First-principles data

Q: What does GAM give for Mn6NbTa3Ti2 in I4mm (remark: doubtful: it includes the strain energy of another functional's geometry)?
A: The E_mix (ref. TiNb2Mn3 and TiTa2Mn3, both P4/mmm) is 0.802 meV/atom.